Computed values

formula & symmetry & system & method & result \\
\hline
Cs2SnPbCl3Br3 & Pm & - & PBE+D3(BJ) & mean electron mass 0.20 m_e \\
HfMoN2 & P-3m1 & biaxial ε∥ = -3%, (10-10) plane & PW91 & density of states within about 0.2 eV of the Fermi level 0.319 states/eV per atom \\